Calculations on AuNi2Zn (space group I-4m2, no. 119) with DFT (PBEsol) yield a density of states within about 0.2 eV of the Fermi level of 1.043 states/eV per atom, a mean Fermi velocity of 2.430 10⁵ m/s, a shear modulus (Hill average) of 56.80 GPa, a Young's modulus (Hill average) of 154.7 GPa, an elastic constant C11 of 229.0 GPa and an elastic constant C12 of 164.8 GPa. Calculations on W2V2Si3Ge (space group Pm, no. 6) (with the lattice vectors of W2Ti2Si3Ge) with HSE06 hybrid DFT yield a density of states within about 0.2 eV of the Fermi level of 0.514 states/eV per atom. Calculations on Hf3C2F (space group P-3m1, no. 164) with r2SCAN+D3(BJ)-ATM yield a density of states within about 0.2 eV of the Fermi level of 0.289 states/eV per atom. With DFT (PBEsol), we obtain for HfNbPd (space group P4/nmm, no. 129) (with the lattice vectors of HfNbAg) a density of states within about 0.2 eV of the Fermi level of 0.802 states/eV per atom, a Drude plasma energy (along c) of 3.973 eV, a resistivity times mean free path, ρλ (mean over directions) of 12.56 10⁻¹⁶ Ω m², a resistivity times mean free path, ρλ (in the basal plane) of 11.95 10⁻¹⁶ Ω m² and a resistivity times mean free path, ρλ (along c) of 13.98 10⁻¹⁶ Ω m². With DFT (PBEsol), we obtain for SrLaAg2Si2 (space group P-3m1, no. 164) a density of states within about 0.2 eV of the Fermi level of 0.556 states/eV per atom, a shear modulus (Hill average) of 32.00 GPa, a Young's modulus (Hill average) of 82.84 GPa, an elastic constant C11 of 129.5 GPa, an elastic constant C12 of 61.21 GPa and an elastic constant C13 of 46.90 GPa. Calculations on Ir4GeSi (space group P4mm, no. 99) with r2SCAN+rVV10 yield a density of states within about 0.2 eV of the Fermi level of 0.979 states/eV per atom. Calculations on CdLaYAl (space group F-43m, no. 216) with r2SCAN-L yield a density of states within about 0.2 eV of the Fermi level of 0.758 states/eV per atom and a mean Fermi velocity of 3.127 10⁵ m/s. With r2SCAN meta-GGA, we obtain for AuIn2 (space group Fm-3m, no. 225) (+0.75% axial strain in the [110] direction) a density of states within about 0.2 eV of the Fermi level of 0.331 states/eV per atom, a mean Fermi velocity of 12.13 10⁵ m/s, an energy relative to the unstrained cell of -0.027 meV/atom and a uniaxial stress, positive in tension of 0.174 GPa. Calculations on VW (space group Fd-3m) (+1.5% biaxial strain in the (111) plane) with HSE06 hybrid DFT yield a density of states within about 0.2 eV of the Fermi level of 0.690 states/eV per atom, a mean Fermi velocity of 6.392 10⁵ m/s, an energy relative to the unstrained cell of -0.520 meV/atom and a mean in-plane stress, positive in tension of 1.998 GPa. With HISS, we obtain for ZrGaSi (space group P-6m2) a density of states within about 0.2 eV of the Fermi level of 0.552 states/eV per atom and a mean Fermi velocity of 6.758 10⁵ m/s. With HSE06 hybrid DFT, we obtain for Pt3Pd (space group Pm-3m, no. 221) (with the lattice vectors of Pt3Ag) a density of states within about 0.2 eV of the Fermi level of 1.201 states/eV per atom. With rVV10, we obtain for Y4AuZn2Al (space group R-3m) a density of states within about 0.2 eV of the Fermi level of 0.774 states/eV per atom. Calculations on TaCuCo4 (space group F-43m, no. 216) with TM yield a density of states within about 0.2 eV of the Fermi level of 1.026 states/eV per atom, a spin polarisation near the Fermi level of -39.86 % and a largest spin moment on one atom of 0.889 μB. With WC, we obtain for ScAg2Zn3 (space group P6/mmm) (on the lattice of ScPd2Zn3) a density of states within about 0.2 eV of the Fermi level of 0.446 states/eV per atom. With DFT (PBEsol), we obtain for TiPt4Al (space group Cmmm, no. 65) (under biaxial strain of +1% in the (001) plane) a density of states within about 0.2 eV of the Fermi level of 0.436 states/eV per atom, an energy relative to the unstrained cell of 1.769 meV/atom and a mean in-plane stress, positive in tension of 1.811 GPa. With r2SCAN meta-GGA, we obtain for NiGe (space group P4/nmm) (-4.5% biaxial strain in the (110) plane) a density of states within about 0.2 eV of the Fermi level of 0.321 states/eV per atom, a mean Fermi velocity of 5.577 10⁵ m/s, an energy relative to the unstrained cell of 71.88 meV/atom and a mean in-plane stress, positive in tension of -22.12 GPa.